HgInAsSe in No. 160, Nd replacing Hg (Nd_Hg)
functional: HSE06
remark: 4f levels left out
transition level ε(+/0) measured from the VBM: 0.20 eV
transition level ε(+/0) measured down from the CBM: 0.00 eV

Er5Mg24 in No. 217, (211)-oriented surface, Mg-terminated, with 2 Mg beneath
functional: r²SCAN
work function Φ: 3.6 eV

Li5TaO5 in No. 12, F replacing O (F_O), 4i Wyckoff site with reduced coordinates (0.16, 0, 0.82)
functional: r²SCAN with HSE06 band edges
remark: further charges may be stable
full width at half maximum of the emission band at 300 K for hole capture at charge 0: 0.74 eV

NiPdSi2 in No. 11, Ni_Pd–Pd_Ni double antisite, charge: 0
functional: r²SCAN
energy required to interchange two atoms on nearby lattice sites: 0.25 eV

ZnBeTe2 in No. 31, Te-on-Zn antisite defect (Te_Zn)
functional: HSE06
remark: further charges may be stable
transition level ε(2+/+) measured from the VBM: 0.05 eV
transition level ε(2+/+) measured down from the CBM: 2.52 eV
transition level ε(+/0) measured from the VBM: 0.32 eV
transition level ε(+/0) measured down from the CBM: 2.25 eV
transition level ε(0/2-) measured from the VBM: 1.37 eV
transition level ε(0/2-) measured down from the CBM: 1.20 eV

lanthanum copper oxyselenide in No. 129, neutral O vacancy (V_O), O-rich
functional: r²SCAN
energy of formation with atoms fixed at their unrelaxed positions: 6.73 eV
net magnetic moment change Δμ: 0.0 μB

α-magnesium pyrovanadate in No. 14, (010)-oriented surface, terminated by O (out of MgO5), with V, O, MgO4 (out of MgO5) and Mg beneath
functional: r²SCAN
shift of the outer O atoms toward the vacuum, relative to the slab midplane: 0.34 angstrom

chalcopyrite Ga0.5Al0.5As, Ga vacancy (V_Ga)
functional: HSE06
transition level ε(2-/3-) measured from the VBM: 1.25 eV
transition level ε(2-/3-) measured down from the CBM: 0.83 eV

yttrium aluminum monoclinic in No. 14, Y self-interstitial (Y_i)
functional: r²SCAN with HSE06 band edges
transition level ε(3+/2+) measured from the VBM: 4.92 eV
transition level ε(3+/2+) measured down from the CBM: 1.20 eV
transition level ε(2+/+) measured from the VBM: 5.17 eV
transition level ε(2+/+) measured down from the CBM: 0.96 eV
transition level ε(+/0) measured from the VBM: 5.33 eV
transition level ε(+/0) measured down from the CBM: 0.79 eV

Ba8Al10O5(BO3)12 in No. 2, (001)-oriented surface, terminated by 2 Ba, with O6B beneath
functional: r²SCAN
filled surface-state level above Ev: 0.11 eV
isotropic part of the surface stress tensor (positive for tension): -0.1 N/m

osmium sesquisilicide in No. 60, H interstitial (H_i), Δμ at the growth limit of lowest defect ΔHf
functional: r²SCAN with HSE06 band edges
defect formation energy at the valence band maximum (q = +1): 0.46 eV
defect formation energy at the valence band maximum (q = 0): 1.88 eV

anti-CdI2-type disilver fluoride, (01-11)-oriented surface, Ag2F-terminated, with Ag2F beneath
functional: r²SCAN
isotropic part of the surface stress tensor (positive for tension): 1.8 N/m

Bi10Mo3O24 in No. 5, O vacancy (V_O), Wyckoff 4c, x = 0.11, y = 0.76, z = 0.42
functional: r²SCAN with HSE06 band edges
remark: further charges may be stable
transition level ε(2+/+) measured from the VBM: 2.77 eV
transition level ε(2+/+) measured down from the CBM: 1.05 eV
transition level ε(+/0) measured from the VBM: 2.91 eV
transition level ε(+/0) measured down from the CBM: 0.91 eV
transition level ε(0/-) measured from the VBM: 3.17 eV
transition level ε(0/-) measured down from the CBM: 0.65 eV

rock salt calcium sulphide in No. 225, (110)-oriented surface, terminated by half a layer of CaS, with CaS beneath, from the bulk band edges
functional: r²SCAN
ionization potential (IP): 5.1 eV

NiPSe4 in No. 12
functional: r²SCAN+rVV10
mean atomic volume: 20 A^3/atom

BaZnSn in No. 194, (10-12)-oriented surface, ZnSn-terminated, with 2 Ba beneath
functional: r²SCAN
isotropic part of the surface stress tensor (positive for tension): 0.3 N/m

TiSn7O16 in No. 71, Sn self-interstitial (Sn_i)
functional: HSE06
remark: further charges may be stable
transition level ε(4+/3+) measured from the VBM: 2.40 eV
transition level ε(4+/3+) measured down from the CBM: 0.99 eV
transition level ε(+/0) measured from the VBM: 3.37 eV
transition level ε(+/0) measured down from the CBM: 0.02 eV

Ba2ZnSi2O7 in C2/c, O vacancy, site 8f at 0.2 0.16 0.76, in the growth that favours it most
functional: r²SCAN with HSE06 band edges
remark: further charges may be stable
defect formation energy at mid-gap: 1.83 eV

Ti3NiIr2GaAl2 in No. 38, (011)-oriented surface, terminated by half a layer of Ga, with Ir beneath
functional: r²SCAN
work function Φ: 4.5 eV

manganese aluminum in No. 51, (101)-oriented surface, Al-terminated, with Mn and Al beneath
functional: r²SCAN
isotropic part of the surface stress tensor (positive for tension): 1.0 N/m

ordered Ba0.5Sr0.5O2 in No. 12, (010)-oriented surface, BaSrO4-terminated, with BaSrO4 beneath, from the bulk band edges
functional: HSE06
ionization potential (IP): 4.5 eV

Eu2Os3B5 in No. 5, (20-1)-oriented surface, terminated by half a layer of B, with Eu beneath
functional: r²SCAN
isotropic part of the surface stress tensor (positive for tension): 1.2 N/m

NiPt2 in No. 139, (101)-oriented surface, terminated by half a layer of Ni, with Pt beneath
functional: r²SCAN
magnetic moment within the atomic spheres of the uppermost Ni atoms: 1.17 μB
magnetic moment within the atomic spheres of the uppermost Pt atoms: 0.36 μB

ZnSc2O4 spinel, Mg replacing Sc (Mg_Sc), Δμ at the growth limit of lowest defect ΔHf
functional: r²SCAN with HSE06 band edges
remark: further charges may be stable
defect formation energy at the valence band maximum (q = +1): 1.93 eV
defect formation energy at the valence band maximum (q = 0): 1.65 eV
defect formation energy at the valence band maximum (q = -1): 2.41 eV

CdGaAsS in No. 160, O replacing As (O_As), Δμ at the growth limit of lowest defect ΔHf
functional: r²SCAN with HSE06 band edges
defect formation energy at mid-gap: 2.10 eV

Ba4MgSi2N6 in Fddd, Al on Si's site
functional: HSE06
remark: further charges may be stable
transition level ε(0/-) measured from the VBM: 0.49 eV
transition level ε(0/-) measured down from the CBM: 2.07 eV

Ba3P6O6N8 in No. 147, N self-interstitial (N_i)
functional: HSE06
remark: further charges may be stable
transition level ε(3+/2+) measured from the VBM: 0.42 eV
transition level ε(3+/2+) measured down from the CBM: 5.60 eV
transition level ε(2+/+) measured from the VBM: 1.15 eV
transition level ε(2+/+) measured down from the CBM: 4.88 eV
transition level ε(+/-) measured from the VBM: 1.77 eV
transition level ε(+/-) measured down from the CBM: 4.25 eV

Ba7Al(BO3)6 in No. 148, (3-2-12)-oriented surface, terminated by 2 O (out of 3 O), with O (out of 3 O) and B beneath
functional: r²SCAN
isotropic part of the surface stress tensor (positive for tension): 0.4 N/m

Li2Ba2SbAs in No. 187, Sb vacancy (V_Sb)
functional: r²SCAN+rVV10 with HSE06 band edges
remark: further charges may be stable
transition level ε(2+/+) measured from the VBM: 0.38 eV
transition level ε(2+/+) measured down from the CBM: 0.96 eV
transition level ε(+/0) measured from the VBM: 1.33 eV
transition level ε(+/0) measured down from the CBM: 0.01 eV

SrLaAsSe in No. 160, small hole polaron
functional: r²SCAN+rVV10
remark: no self-trapped carrier was found
energy gain upon self-trapping: 0.00 eV

spinel zinc indate, F replacing O (F_O), Δμ at the growth limit of lowest defect ΔHf
functional: r²SCAN with HSE06 band edges
defect formation energy at mid-gap: -1.31 eV

Nb3SI3Br3Cl in No. 156
functional: r²SCAN+rVV10
layer exfoliation energy: 16.1 meV Å⁻²
exfoliation energy: 68 meV/atom
electrostatic potential step across the monolayer: 0.43 eV